Simulation summary

## Ta₈Nb₂Pd (C2/m, No. 12), -0.8% uniaxial strain along [010]
SevenNet-0 (machine-learned potential) results
mean atomic volume: 18.0 A^3/atom